Computed values

[PBEsol] cubic ZrRuMnAl [F-43m]: Debye temperature from elastic constants = 437.9 K
[r²SCAN] tetragonal Zr₅NbSi₄ [P4/m]: atomic volume = 18.2 Å3/atom